{"formula": "freestanding Hf0.5Zr0.5O2 membrane with (-111) faces and 6 cation layers, derived from the monoclinic P21/c polymorph", "case": "Hf and Zr in alternate planes, bare, doped with 1 Ce for Hf per 44 Å² cell, dopants in the second cation layer", "xc": "one-shot HSE06 on r2SCAN+rVV10 orbitals and geometries", "remark": "not checked against measurements", "incorporation energy per Ce dopant from fluorite-structure CeO2, with monoclinic HfO2 as by-product [eV per Ce]": 0.756}